At the PBEsol level, MgFe6Ge4(0001) surface (R-3m) (13.0 Å thick layer) shows a surface energy σ of 1.59 J m-2.
According to PET-OMat-S (machine-learned potential), Hf4FePt(101) surface (P4/mcc) (4.2 Å thick layer) has a surface energy σ of 1.69 J m-2.
At the MACE-MPA-0 (machine-learned potential) level, CoPtNi2Si5(11-20) surface (P3m1) (5.6 Å thick layer) shows a surface energy σ of 1.42 J m-2.
At the HSEsol level, the (10-10) surface of AuSn2Sb (R-3m) (7.3 Å film) (remark: doubtful: it includes the strain energy of another functional's geometry) shows a surface energy σ of 0.42 J m-2.
According to PBEsol, the (110) surface of Cs2BiF6 (Fm-3m) (9.9 Å film) has a surface energy σ of 0.07 J m-2.
According to PBEsol, α-quartz germanium(IV) oxide(10-11) surface (10.3 Å thick layer) has a surface energy σ of 1.30 J m-2.
According to r2SCAN, half-Heusler TaCoSn(110) surface (6.2 Å thick layer) has a surface energy σ of 2.42 J m-2.
At the vdW-DF2 level, the (100) surface plane of AlNbO4 (aluminum orthoniobate) (I4_1md) (9.7 Å thick layer) (remark: doubtful: it includes the strain energy of another functional's geometry) shows a surface energy σ of 1.00 J m-2.
According to r2SCAN+SOC, YPt2Pd3(0001) surface (R-3m) (7.0 Å thick layer) (remark: doubtful: it includes the strain energy of another functional's geometry) has a surface energy σ of 1.53 J m-2.
According to PBEsol+D3(BJ), the (001) surface plane of Sr2SiO4 (distrontium silicate) (Fddd) (9.7 Å thick layer) (remark: doubtful: it includes the strain energy of another functional's geometry) has a surface energy σ of 1.10 J m-2.
At the HSE06 level, Mg2La3In4(001) surface (C2/m) (17.2 Å thick layer) (remark: doubtful: it includes the strain energy of another functional's geometry) shows a surface energy σ of 0.74 J m-2.
According to SG4, Rh4PdAl5(110) surface (P4/mmm) (8.3 Å thick layer) (remark: doubtful: it includes the strain energy of another functional's geometry) has a surface energy σ of 2.08 J m-2.
At the r2SCAN+D3(BJ) level, YNbSi(100) surface (P4/nmm) (11.9 Å thick layer) shows a surface energy σ of 2.14 J m-2.
According to MEAM (force field), FeCo6Ni5(001) surface (Immm) (15.5 Å thick layer) has a surface energy σ of 2.00 J m-2.
According to PBEsol, NiSbTe(001) surface (P2_13) (9.4 Å thick layer) has a surface energy σ of 0.57 J m-2.
According to AM05, the (11-20) surface of La2FeCoO6 (R-3) (10.9 Å film) (remark: doubtful: it includes the strain energy of another functional's geometry) has a surface energy σ of 1.22 J m-2.
According to r2SCAN+SOC, the (101) surface of Mg2Y3Sc (P4/mmm) (10.4 Å film) (remark: doubtful: it includes the strain energy of another functional's geometry) has a surface energy σ of 1.09 J m-2.
At the MACE-MPA-0 (machine-learned potential) level, Hf4FeGa(110) surface (P4/mcc) (9.0 Å thick layer) shows a surface energy σ of 1.64 J m-2.
At the PBEsol level, ordered In0.6Ga0.4As0.2Sb0.8(100) surface (Imm2) (4.4 Å thick layer) shows a surface energy σ of 0.42 J m-2.
According to r2SCAN+rVV10, the (101) surface of SrCa2Zn3 (P4/mmm) (10.5 Å film) has a surface energy σ of 0.90 J m-2.
According to LDA, AuSnSb2(100) surface (Cmmm) (8.8 Å thick layer) (remark: doubtful: it includes the strain energy of another functional's geometry) has a surface energy σ of 0.70 J m-2.
According to PBEsol, the (11-20) surface of In3Ga2P4Sb (R3m) (8.2 Å film) has a surface energy σ of 0.50 J m-2.
At the rev-vdW-DF2 level, Y5ZrSb6(010) surface (C2/m) (12.8 Å thick layer) (remark: doubtful: it includes the strain energy of another functional's geometry) shows a surface energy σ of 1.18 J m-2.
According to SevenNet-l3i5 (machine-learned potential), the (110) surface plane of BiO2 (dibismuth tetroxide) (C2/c) (10.7 Å thick layer) has a surface energy σ of 0.77 J m-2.